Computed values

## K<sub>12</sub>Ti<sub>2</sub>SiS<sub>12</sub> in P-42<sub>1</sub>c, no. 114, gap: HSE06, wavelength: 589, thickness: 500
r2SCAN with independent particles and HSE06's gap, at long wavelengths results
static refractive index in the independent-particle approximation: 1.92
long-wavelength birefringence in the independent-particle approximation: 0.030

## Li<sub>2</sub>CuAlAs<sub>2</sub> in P-4m2, no. 115, gap: HSE06, wavelength: 589, thickness: 500
r2SCAN with independent particles and HSE06's gap, at long wavelengths results
static refractive index in the independent-particle approximation: 3.16
long-wavelength birefringence in the independent-particle approximation: 0.031

## KAlO<sub>2</sub> in P4<sub>1</sub>2<sub>1</sub>2, no. 92, gap: HSE06, wavelength: 589, thickness: 500
r2SCAN+rVV10 with independent particles and HSE06's gap, at long wavelengths results
static refractive index in the independent-particle approximation: 1.59
long-wavelength birefringence in the independent-particle approximation: 0.002
experiment: KAlO2 (cubic, Fd-3m): refractive index 1.603 (single crystal, at 589 nm)

## BaCaNb<sub>4</sub>O<sub>8</sub> in P2<sub>1</sub>/m, no. 11, gap: HSE06, wavelength: 589, thickness: 500
r2SCAN with independent particles and HSE06's gap, at long wavelengths results
static refractive index in the independent-particle approximation: 2.77
long-wavelength birefringence in the independent-particle approximation: 0.752

## NaSbBr<sub>2</sub>F<sub>2</sub> in P-1, no. 2, gap: HSE06, wavelength: 589, thickness: 500
r2SCAN with independent particles and HSE06's gap, at long wavelengths results
static refractive index in the independent-particle approximation: 1.96
long-wavelength birefringence in the independent-particle approximation: 0.421

## Cs<sub>2</sub>K<sub>4</sub>HgS<sub>3</sub> in R3m, no. 160, gap: HSE06, wavelength: 589, thickness: 500
r2SCAN+rVV10 with independent particles and HSE06's gap, at long wavelengths results
static refractive index in the independent-particle approximation: 1.93
long-wavelength birefringence in the independent-particle approximation: 0.086

## K4TiSiS6 in Cm, gap: HSE06, wavelength: 589, thickness: 500
r2SCAN with independent particles and HSE06's gap, at long wavelengths results
static refractive index in the independent-particle approximation: 1.96
long-wavelength birefringence in the independent-particle approximation: 0.141

## Na6Te5 in R-3m, gap: HSE06, wavelength: 589, thickness: 500
r2SCAN with independent particles and HSE06's gap, at long wavelengths results
static refractive index in the independent-particle approximation: 2.97
long-wavelength birefringence in the independent-particle approximation: 2.262